A dilute Nb dopant in Hf6C2N3 (P-31m) was studied in r²SCAN, where its dilute heat of solution of Nb equals 0.43 eV, its Nb dissolution enthalpy under solute-saturated conditions equals 0.43 eV and its Nb impurity relaxation volume Ω_rel equals -2.7 Å^3.
A dilute Nb dopant in ordered Zr0.5Ti0.5N (R-3m) was studied in r²SCAN, where its dilute heat of solution of Nb equals -1.47 eV, its Nb dissolution enthalpy under solute-saturated conditions equals 0.16 eV and its Nb impurity relaxation volume Ω_rel equals -2.6 Å^3.
A dilute Nb dopant in Zr5BN4 (I4/m) was studied in r²SCAN, where its dilute heat of solution of Nb equals 0.81 eV, its Nb dissolution enthalpy under solute-saturated conditions equals 1.10 eV and its Nb impurity relaxation volume Ω_rel equals -3.6 Å^3.
Within r²SCAN, a dilute Nb dopant in Ti8C2N (C2/m) is found to have a dilute heat of solution of Nb of -0.11 eV, a Nb dissolution enthalpy under solute-saturated conditions of -0.11 eV and a Nb impurity relaxation volume Ω_rel of 0.8 Å^3.